At the vdW-DF2 level, Fe2AlGe (space group Pmmm) (P4/mmm order with 33% unlike pairs) (remark: doubtful: it includes the strain energy of another functional's geometry) shows an E_rel (reference: P4/mmm ordering, 67% unlike pairs) of 9.243 meV/atom.